| Compound | Space group | System | Theory | Result |
|---|---|---|---|---|
| Ga$_3$Rh$_2$Ru | P4/mmm | neutral Ru-on-Rh antisite (Ru$_\text{Rh}$), 24-atom cell, from the pure elements | PET-OMat-S (machine-learned potential) | E$_f$ 0.74 eV |
| Sn$_2$AuNi | Pmmn | (010) facet, 9.0 Å film | r2SCAN | computed band-gap energy 0.00 eV |
| RbNbOBr4 | C2 | K substituting for Rb, 1 in 4 | MACE-MPA-0+D3(BJ) (machine-learned potential) | ΔE$_{sub}$ 0.02 eV |
| In3Ga2P4Sb | Cm | (010) surface, 4.1 Å film | TM | computed band-gap energy 1.78 eV |